Computed values

Within DFT-r2SCAN, interstitial Cu at a vacancy Frank partial dislocation in silicon (Si) (space group Fd-3m) (Burgers vector 1/3⟨111⟩, line along ⟨110⟩, fault plane (111), core structure: 5/7 ring, with every atom fourfold, one defect per 15.4 Å of line) is found to have a shortest interatomic distance from Cu in the bulk crystal (charge state +1) of 2.42 Å and a Lowdin charge of Cu, bulk defect in charge state +1 of 0.88 e.
Within DFT-r2SCAN, interstitial Cu at the core of the 30° Shockley partial dislocation with As core atoms in aluminum arsenide (AlAs) (space group F-43m) (Burgers vector 1/6⟨112⟩, line along ⟨110⟩, glide plane (111), core structure: glide set, with its core atoms paired along the line, one defect per 16.1 Å of line) is found to have a shortest interatomic distance from Cu in the bulk crystal (charge state +1) of 2.49 Å and a Lowdin charge of Cu, bulk defect in charge state +1 of 0.83 e.